Computed values

DFT-HSE06 run on InGaZnO4 (indium gallium zinc oxide) [P2/m], vacancy–W complex (V(In)–W(In)), Ga and Zn ordered in rows, charge -1, spin 1/2, on the In site with 6 O at a mean 2.19 Å and the In site with 6 O at a mean 2.19 Å, about C1 symmetry, nucleus: Zn with 4 O at 1.96 to 2.03 Å, 3.58 Å from the atom with the most spin (remark: sensitive to the k-mesh) finished: C_Q(⁶⁷Zn) = 8.56 MHz, asymmetry of the EFG tensor = 0.52, integrated spin magnetization in the atom's Voronoi volume = 0.002 electrons, N_s↑ − N_s↓ in the atom's PAW sphere = 0.001 electrons, integrated p spin density inside the atomic PAW sphere = 0.001 electrons, integrated d spin density inside the atomic PAW sphere = 0.001 electrons
PBEsol on HSE06 geometries run on beta-gallium sesquioxide [C2/m], Li–Zn complex (Li(i)–Zn(Ga)), charge +1, spin 1/2, on the Ga site with 4 O at a mean 1.84 Å, about C1 symmetry, nucleus: Zn with 4 O at 1.85 to 2.02 Å and 1 Li at 2.27 Å, part of the defect, 1.92 Å from the atom with the most spin finished: C_Q(⁶⁷Zn) = -26.1 MHz, integrated spin magnetization in the atom's Voronoi volume = 0.011 electrons
DD-PBE0 on HSE06 geometries run on tetragonal rutile tin(IV) oxide, Zn–Zn complex (Zn(Sn)–Zn(Sn)), charge -3, spin 1/2, about Cs symmetry, nucleus: Zn with 6 O at 2.05 to 2.21 Å, part of the defect, 2.21 Å from the atom with the most spin finished: C_Q(⁶⁷Zn) = 8.67 MHz, integrated spin magnetization in the atom's Voronoi volume = -0.002 electrons
r2SCAN on HSE06 geometries run on wurtzite zinc monoxide, substitutional Cr impurity at the Zn site, charge +1, spin 3/2, about Cs symmetry, nucleus: Zn with 4 O at 1.96 to 2.04 Å, 3.28 Å from the atom with the most spin, mean of 3 alike finished: C_Q(⁶⁷Zn) = 10.8 MHz, integrated spin magnetization in the atom's Voronoi volume = 0.004 electrons
DFT-HSE06 run on diamond cubic elemental silicon, Co–Zn complex (Co(i)–Zn(Si)), charge 0, spin 1/2, about Cs symmetry, nucleus: Zn with 4 Si at 2.29 to 2.60 Å and 1 Co at 2.40 Å, part of the defect, 2.4 Å from the atom with the most spin (remark: the ground state is unsure; may be spin-contaminated; the sign means little, as η is near 1) finished: C_Q(⁶⁷Zn) = 39.3 MHz, asymmetry of the EFG tensor = 0.93
r2SCAN on HSE06 geometries run on 3C-carborundum, substitutional Zn impurity at the Si site, 3C polytype, charge 0, spin 1, about C3v symmetry, nucleus: Zn with 4 C at 1.96 to 2.09 Å, part of the defect, 2.08 Å from the atom with the most spin finished: C_Q(⁶⁷Zn) = -41.0 MHz, integrated spin magnetization in the atom's Voronoi volume = 0.153 electrons
PBEsol on HSE06 geometries run on wurtzite AlN [P63mc], Zn on Al's site next to interstitial H, charge -1, spin 1/2, about Cs symmetry, nucleus: Zn with 4 N at 2.01 to 2.04 Å, part of the defect, 2.37 Å from the atom with the most spin (remark: this charge is never the stable one) finished: C_Q(⁶⁷Zn) = -3.37 MHz, integrated spin magnetization in the atom's Voronoi volume = 0.002 electrons
DD-PBE0 on HSE06 geometries run on rutile germanium(IV) oxide, substitutional Zn impurity at the Ge site, charge 0, spin 1, about Cs symmetry, nucleus: Zn with 6 O at 1.94 to 2.09 Å, part of the defect, 2.09 Å from the atom with the most spin finished: C_Q(⁶⁷Zn) = 36.5 MHz, integrated spin magnetization in the atom's Voronoi volume = 0.165 electrons